DFT results

compound  symmetry  system  theory  remark  result
anatase TiO2  I41/amd  vacancy of Ti, net spin 1 μB at charge -1 and 0 μB at charge -2, in a metastable form at charge -1  DD-r2SCAN  one charge is never the lowest (negative U); such values missed their lab check  structural relaxation energy of the q = -1 state from the atomic positions of the q = -2 state 1.65 eV; dimensionless Huang–Rhys coupling constant S for the defect relaxing in charge state -1 from its charge -2 geometry 52; accepting-mode phonon energy ħΩ for charge state -1, along the -1/-2 configuration coordinate 29 meV; structural relaxation energy of the q = -2 state from the atomic positions of the q = -1 state 1.92 eV; dimensionless Huang–Rhys coupling constant S for the defect relaxing in charge state -2 from its charge -1 geometry 36; accepting-mode phonon energy ħΩ for charge state -2, along the -1/-2 configuration coordinate 50 meV
Zr  P6₃/mmc  Mg_Zr at the prismatic ⟨a⟩ edge dislocation, b = 1/3⟨11-20⟩, line direction [0001], slip plane (11̄00), one defect per 10.2 Å of dislocation line  DFT-PBEsol  -  nearest-neighbor distance of Mg in the bulk 3.14 Å; q_Löwdin(Mg), bulk 1.15 e
hydroxylated Al₂O₃(0001) of the α phase, with 15.3 bridging OH groups per nm²  -  reaction O-H* + O-Ga(OH)2* → (O)2Ga(OH)* + H2O (condensation; following O-H* + GaMe3 → O-GaMe2* + CH4 and then O-GaMe2* + H2O → O-GaMe(OH)* + CH4 and then O-GaMe(OH)* + H2O → O-Ga(OH)2* + CH4; the grafted Ga is bonded to one O and one OH of the surface), computational cell spanning 1.37 nm^2  r2SCAN+rVV10  -  energy of the slab's highest occupied state with respect to vacuum after reaction and desorption of any gaseous byproduct -6.04 eV; lowest unoccupied eigenvalue of the final-state slab (E_vac = 0, any gas-phase product removed) -1.05 eV; shift in the cell's dipole toward the vacuum after the step and purge of any gaseous product, referenced to the pre-step surface -0.23 e Å
W  Pm3̄n  vacancy-assisted Au migration, substitutional on the W site, paired with V_W  DFT-r2SCAN  -  gold Bader net charge in the minimum-energy state -1.33 e; magnetic moment of Au in the lowest-energy state 0 μB; defect-induced volume change upon relaxation, lowest-energy state -6.5 Å³; shortest Au-W distance in the lowest-energy state 2.79 Å
amorphous In-Zn oxide (In:Zn = 1:2)  -  O atom (bonded to 2 In and 1 Zn; 3.77 Å from the defect) at an O vacancy with two H 4.3 Å away (charge 0; as two H on metals; the missing O was bonded to 4 In; the metals nearest to the vacant site are In at 2.2 Å, In at 2.7 Å, In at 2.7 Å, In at 2.9 Å and Zn at 3.0 Å)  HSE06 on r2SCAN geometries  such values missed their lab check; a learned potential made the glass; includes a lasting rearrangement of the glass  electric quadrupole coupling constant C_Q of the O-17 nucleus 4.25 MHz
isolated slab with 8 metal-atom layers built from bulk P21/c Hf₀.₅Zr₀.₅O₂ in the (101) orientation  -  cations ordered in alternating Hf and Zr planes, 2 H₂O per surface, in-plane cell area 41 Å²  r2SCAN+rVV10  not checked against measurements  cation Bader charge averaged over cation layer 1 on both sides (layer 1 = outermost) 2.64 e; cation Bader charge averaged over cation layer 2 on both sides (layer 1 = outermost) 2.68 e; cation Bader charge averaged over cation layer 3 on both sides (layer 1 = outermost) 2.66 e; cation Bader charge averaged over cation layer 4 on both sides (layer 1 = outermost) 2.67 e
Pt(CH₃)₂(CO)₂ + CH₃ → Pt(CH₂)(CH₃)(CO)₂ + CH₄ (abstraction, gas phase)  -  -  PW6B95-D3(BJ)//ωB97X-D3(BJ)  the same calculation in ωB97M-V missed its lab check on activation energies  ΔH‡(298 K) relative to separated reactants on the doublet surface 35.1 kJ/mol
near-surface outward diffusion of atomic C in the Al-terminated Al₃Ti(110) slab  -  1.4 C atoms/nm², from the lowest-energy site at a depth of 2.15–5 Å to the lowest-energy site within 2.15 Å below the surface  RPBE on rescaled rev-vdW-DF2 geometries  not checked against measurements; a whole plane shifted sideways, so it may depend on the slab's size  overall classical barrier height (ZPE excluded) 1.80 eV
baddeleyite (O₂Zr)  -  F incorporated on the O sublattice next to Ti incorporated on the Zr sublattice, charge 0, spin 1/2, on the O site with 3 Zr at a mean 2.09 Å, about C1 symmetry, nucleus: Ti with 6 O at 2.03 to 2.27 Å and 1 F at 2.14 Å, part of the defect and with the most spin  DD-PBE0 on HSE06 geometries  transition-metal guests' couplings missed their lab check; much of the isotropic part may be the PAW potential's error; the orbital term is left out, and may be large  ⁴⁷Ti isotropic hyperfine coupling constant 44.0 MHz
amorphous In-Ga-Zn oxide (In:Ga:Zn = 1:1:4)  -  Zn atom (bonded to 4 O; 3.88 Å from the defect) at interstitial H (charge -1; as a hydroxyl; nearest metals Zn at 2.3 Å, Zn at 2.7 Å, Zn at 2.7 Å, Ga at 2.8 Å and In at 2.8 Å)  LAK on r2SCAN geometries  such values missed their lab check; a learned potential made the glass; metals trap two of the electrons, and in HSE06 such forms are almost never as stable as charge +1; includes a lasting rearrangement of the glass  zinc-67 quadrupolar coupling C_Q 21.9 MHz
Ru/Si-terminated CsCl-type RuSi(110) precovered with 12.3 O per nm², with SiHI₂ adsorbed  -  periodic surface cell of 0.97 square nanometres  rev-vdW-DF2  the surface itself rearranges; the layer rearranges into a lower form than its reference; the search may have missed a lower arrangement of the layer; may include a further rebuilding of the surface  closest Si(ads)–Ru(surf) contact 2.37 Å; shortest bond from adsorbate Si to surface Si 2.87 Å; closest I(ads)–Ru(surf) contact 2.99 Å; max. I-Si bond length (adsorbate) 2.74 Å; d_Si–H of the adsorbed species 1.49 Å
bare Ge(100) in the p(2×2) buckled-dimer reconstruction  -  C atom (bonded to H, 2 C and Mg; C-C 1.42 Å, C-Mg 2.33 Å; one of 5 alike) of intact adsorbed MgCp2, adsorbed at an areal density of 0.78/nm²  r2SCAN ΔSCF on r2SCAN+rVV10 geometries  not checked against measurements; partly dissociated, with a bond stretched by over 18%  C 1s binding energy minus that of C bonded to H, 2 C and Mg in gaseous MgCp2 -0.73 eV; ΔE_IS(C 1s) vs. C bonded to H, 2 C and Mg in gaseous MgCp2 0.58 eV; ΔBE_final(C 1s) vs. C bonded to H, 2 C and Mg in gas-phase Mg(C5H5)2 -1.31 eV
layered hexagonal (held flat) GaN with Be on 16.7% of the cation sites and Zr on 16.7% of the cation sites  -  stress-free, one quasi-random Ga32Be8Zr8N48 cell  HSE06 on r2SCAN+rVV10 geometries  not checked against measurements  valence band edge relative to the wurtzite VBM, with levels aligned at the anions 0.92 eV; conduction-band offset relative to the wurtzite phase, aligned at the anions -0.11 eV
Ga vacancy near the interface of a HfO₂ layer on a GaN(0001) substrate  -  GaN side of interface 1, the Ga-face (0001) of GaN facing HfO₂, 6.1 Å in, 4 N neighbours  DFT-HSE06  one site in one model; a broken-symmetry spin state; this method missed its lab check  effective electron correlation energy, U_eff, of the defect in charge state 0 0.62 eV
heavily Si-doped GaAlAs₂ (P-4m2) with 1.56% substitution on the As sublattice (3.4×10²⁰ cm⁻³)  -  long-range-ordered alloy, regularly spaced neutral dopants, constrained to the pristine r2SCAN cell, no SO coupling  DFT-r2SCAN  not checked against measurements  number of free holes per dopant atom 1
diamond cubic Si  -  substitutional C atom next to a substitutional In atom, charge 0, spin 1/2, about Cs symmetry, nucleus: In with 1 C at 2.31 Å and 3 Si at 2.56 to 2.61 Å, part of the defect, 2.61 Å from the atom with the most spin  DD-PBE0 on HSE06 geometries  the cell is far too small for this state; the isotropic part lacks core polarization  Fermi contact hyperfine parameter a of ¹¹⁵In -58.9 MHz; ¹¹⁵In dipolar hyperfine coupling T (A∥ = A_iso + 2T) 31.7 MHz
monoclinic HfO2  P21/c  Lu on Hf's site next to Ti on Hf's site, charge +1, spin 1, about C1 symmetry, nucleus: Ti with 7 O at 1.82 to 2.22 Å, part of the defect, 2.08 Å from the atom with the most spin  PBEsol on HSE06 geometries  transition-metal guests' couplings missed their lab check; much of the isotropic part may be the PAW potential's error; the orbital term is left out, and may be large  ⁴⁷Ti isotropic hyperfine coupling constant 1.27 MHz
Ti_2 cluster adsorbed on bare tetragonal W₂N(001) adopting the β-Mo₂N structure  -  lowest total energy among the structures sampled, no cluster-surface reaction  DFT-PBEsol  the same calculation in r2SCAN+rVV10 missed its lab check; the intact adatom is only metastable; rests on an intact structure that is metastable against reacting with the surface; the surface is metastable, as it has a lower form  energy released per atom when isolated adatoms aggregate into the cluster (positive if exothermic) 0.17 eV; E_detach (one atom to an isolated adatom) 0.34 eV
short-circuited capacitor of tetragonal P4mm BaTiO₃ (001) between a SrO-terminated SrRuO₃(001) bottom electrode and an Ag(001) top electrode  -  17 cation planes thick, ending in TiO2, cubic perovskite SrRuO3 and fcc Ag strained to fit the film, abrupt single-domain model, polarized away from the top interface, at the interface that the polarization points toward  r2SCAN+rVV10  not checked against measurements  vertical distance between the outermost film cations and the electrode's surface plane 1.88 Å; Δz_buckling (first electrode layer) 0.14 Å; areal charge density σ of the nearer electrode half from Bader analysis 0.44 e/nm²; average Bader charge of the film's outermost O atoms -1.32 e; max. height of film O above the film's terminating cation layer -0.11 Å
clean (110) GaP  -  reaction GeH4(g) → GeH3* + H* (dissociative adsorption; GeH3 goes to the Ga atom and H to the P atom) at two bonded surface atoms (bare Ga and bare P), computational cell spanning 1.25 nm^2  r2SCAN+rVV10  not checked against measurements  reactant adsorption energy (negative if bound) -0.41 eV; relative energy of the product (non-interacting reactants taken as zero) -0.18 eV; reaction energy referenced to the separated reactants, for the most favourable site found -0.95 eV
Ti  P63/mmc  free-standing 1.11 nm thick (10-11) film, 10 atomic layers, both faces Ti-terminated and cut 0.37 Å above the next layer  DFT-r2SCAN  this method missed its lab check on elements' work functions; magnetic here, unlike the bulk, perhaps spuriously  workfunction ϕ 4.03 eV
zinc-blende GeSi  -  P incorporated on the Ge sublattice next to a vacancy on the Si sublattice, ordered alloy, total magnetic moment 1 μB for q = 0 and 2 μB for q = -1  HISS  the spin is unsure; such values missed their lab check  structural relaxation energy of the q = 0 state from the atomic positions of the q = -1 state 0.14 eV; dimensionless Huang–Rhys coupling constant S for the defect relaxing in charge state 0 from its charge -1 geometry 14; accepting-mode phonon energy ħΩ for charge state 0, along the 0/-1 configuration coordinate 10 meV; structural relaxation energy of the q = -1 state from the atomic positions of the q = 0 state 0.19 eV; dimensionless Huang–Rhys coupling constant S for the defect relaxing in charge state -1 from its charge 0 geometry 19; accepting-mode phonon energy ħΩ for charge state -1, along the 0/-1 configuration coordinate 10 meV
protonolysis reaction WH(CH₃)₅(g) + H₂(g) → WH₂(CH₃)₄(g) + CH₄(g)  -  -  transition-state theory with Eckart tunneling on ωB97M-V//ωB97X-D3(BJ)  this method missed its lab check on rates  high-pressure-limit log₁₀(reaction efficiency per collision) at 100 °C -8.3; high-pressure-limit log₁₀(reaction efficiency per collision) at 200 °C -7.5; high-pressure-limit log₁₀(reaction efficiency per collision) at 300 °C -6.9; high-pressure-limit log₁₀(reaction efficiency per collision) at 400 °C -6.5
clean Cu(111)  -  C atom (bonded to 2 H, N and C) of intact adsorbed HNEtMe, adsorbed at an areal density of 1.14/nm²  r2SCAN ΔSCF on r2SCAN+rVV10 geometries  not checked against measurements; the hole is probably overscreened in this small cell  core-level C 1s binding-energy shift (relative to C bonded to 2 H, N and C in gaseous HNEtMe, after adding the adsorbate-free surface's work function) -0.52 eV; final-state (screening) part of the C 1s shift (relative to C bonded to 2 H, N and C in gaseous HNEtMe, after adding the adsorbate-free surface's work function) -2.18 eV